Computed values

## alpha-cristobalite SiO2 (101) surface carrying 4.9 × 10¹⁴ single silanols/cm², band of the O-H stretch of OH bonded to Ru (one mode per cell) at the reacting site after the step O-Ru(C5H5)(CO)2* + H2O → O-Ru(OH)(CO)2* + CpH (earlier: RuCpEt(CO)2 binds at O-H and loses Et as C2H6), slab model with a cell area of 1.6 nm²
r2SCAN+rVV10 results
remark: such values missed their lab check in r2SCAN+rVV10; the product may have lower forms
vibrational frequency in the harmonic approximation: 3814 cm^-1
anharmonic wavenumber estimated from a Morse potential: 3625 cm^-1
harmonic frequency with H replaced by D: 2778 cm^-1